Simulation summary

crystal  space group  system  functional  result
trigonal NiPtSi  P3m1  -  HSE06  electronic density of states near the Fermi level (within about 0.2 eV) 0.286 states/eV per atom
trigonal SnSiC  P3̄m1  [11̄00] axis strained uniaxially by +3%  PBEsol  electronic density of states near the Fermi level (within about 0.2 eV) 0.138 states/eV per atom; strain energy 8.060 meV atom⁻¹; uniaxial normal stress (compression negative) 4.735 GPa
monoclinic TlAg₂  Cm  same cell size and shape as Ag₂Al  PBEsol  electronic density of states near the Fermi level (within about 0.2 eV) 0.263 states/eV per atom
AlTa₂C MAX phase  P6₃/mmc  -  LDA  electronic density of states near the Fermi level (within about 0.2 eV) 0.335 states/eV per atom
alpha-WP₂  -  +3% strain along [100], no Poisson relaxation  r2SCAN  electronic density of states near the Fermi level (within about 0.2 eV) 0.291 states/eV per atom; strain energy 16.84 meV atom⁻¹; uniaxial normal stress (compression negative) 11.64 GPa
cubic Cu₂TaMg  Fm3̄m  -  HSE06  electronic density of states near the Fermi level (within about 0.2 eV) 0.391 states/eV per atom; Fermi-surface average of vF 6.119 10⁵ m/s
rhombohedral TiF  R3̄m  biaxial ε∥ = -1%, (0001) plane  LDA  electronic density of states near the Fermi level (within about 0.2 eV) 0.330 states/eV per atom; Fermi-surface average of vF 1.837 10⁵ m/s
cubic CuAgSb  F4̄3m  biaxial ε∥ = -3%, (001) plane  LDA+SOC  electronic density of states near the Fermi level (within about 0.2 eV) 0.348 states/eV per atom; Fermi-surface average of vF 9.255 10⁵ m/s
orthorhombic NiV₂  Fmmm  -  HSE06  electronic density of states near the Fermi level (within about 0.2 eV) 0.671 states/eV per atom; Fermi-surface average of vF 4.538 10⁵ m/s; Hill shear modulus 67.18 GPa; E_Hill 182.8 GPa; νH 0.360; isotropic aggregate VP 6.443 km s⁻¹
tetragonal Zn₂RuNb  P4/mmm  -  r2SCAN  electronic density of states near the Fermi level (within about 0.2 eV) 0.629 states/eV per atom; Fermi-surface average of vF 5.271 10⁵ m/s; intraband plasma frequency ωp (isotropic average) 6.653 eV; ħω_p,ab 7.394 eV; Drude ħω_p (c-axis component) 4.843 eV; ρ × λ (directional average) 7.465 10⁻¹⁶ Ω m²
trigonal SnIn₂STe₂  P3m1  -  WC  electronic density of states near the Fermi level (within about 0.2 eV) 0.471 states/eV per atom
Ba2Au4ZnGaIn2  C222  +1% biaxial strain in the (001) plane  HSE12s  electronic density of states near the Fermi level (within about 0.2 eV) 0.488 states/eV per atom; strain energy 0.382 meV atom⁻¹; mean in-plane stress σ∥ (positive = tensile) 0.269 GPa
Pd3Cu  P63/mmc  -  r2SCAN+rVV10  electronic density of states near the Fermi level (within about 0.2 eV) 1.056 states/eV per atom
tetragonal RuIrCaSi₂  I4̄m2  same cell size and shape as CaIrRuGe₂  PBEsol  electronic density of states near the Fermi level (within about 0.2 eV) 0.491 states/eV per atom
L12 Al₃Zr  -  -  LDA  electronic density of states near the Fermi level (within about 0.2 eV) 0.452 states/eV per atom; Fermi-surface average of vF 7.172 10⁵ m/s
Nb2IrCu  P4/mmm  on the lattice of Nb2IrPd  WC  electronic density of states near the Fermi level (within about 0.2 eV) 0.920 states/eV per atom; Fermi-surface average of vF 4.354 10⁵ m/s
orthorhombic NiB  Pnma  -  r2SCAN  electronic density of states near the Fermi level (within about 0.2 eV) 0.365 states/eV per atom; energy relative to the Cmcm phase 7.70 meV atom⁻¹
orthorhombic W₆NbTa  Cmmm  -  LDA  electronic density of states near the Fermi level (within about 0.2 eV) 0.406 states/eV per atom
orthorhombic ZnIn  Pmmn  -  optB86b-vdW  electronic density of states near the Fermi level (within about 0.2 eV) 0.360 states/eV per atom; Fermi-surface average of vF 11.99 10⁵ m/s
cubic PdPtLa₂  Fm3̄m  -  TPSS  electronic density of states near the Fermi level (within about 0.2 eV) 0.831 states/eV per atom; Fermi-surface average of vF 5.301 10⁵ m/s
tetragonal Zn₂Be  I4/mmm  -  r2SCAN  electronic density of states near the Fermi level (within about 0.2 eV) 0.234 states/eV per atom; intraband plasma frequency ωp (isotropic average) 8.855 eV; ħω_p,ab 9.131 eV; Drude ħω_p (c-axis component) 8.274 eV; ρ × λ (directional average) 8.197 10⁻¹⁶ Ω m²; in-plane ρλ product 7.689 10⁻¹⁶ Ω m²
tetragonal Al₃NiRhRu  P4mm  -  r2SCAN+rVV10  electronic density of states near the Fermi level (within about 0.2 eV) 0.259 states/eV per atom; intraband plasma frequency ωp (isotropic average) 4.429 eV; ħω_p,ab 4.691 eV; Drude ħω_p (c-axis component) 3.853 eV; ρ × λ (directional average) 16.60 10⁻¹⁶ Ω m²; in-plane ρλ product 13.82 10⁻¹⁶ Ω m²
hexagonal PdLaTe  P6̄m2  -  r2SCAN+rVV10  electronic density of states near the Fermi level (within about 0.2 eV) 0.761 states/eV per atom; Fermi-surface average of vF 3.428 10⁵ m/s
orthorhombic WNbO₅  Amm2  -  HSE06  electronic density of states near the Fermi level (within about 0.2 eV) 0.205 states/eV per atom